According to r2SCAN, WMoNi4Ir2 in P4/mmm has a density of 14.73 g/cm³, a cohesive energy of 5.89 eV/atom and a states at Fermi level of 0.81 per eV per atom. At the r2SCAN level, CoMnP2O7 in C2, #5 shows a density of 3.93 g/cm³, an energy above competing phases of -3 meV/atom and a cohesive energy of 5.31 eV/atom.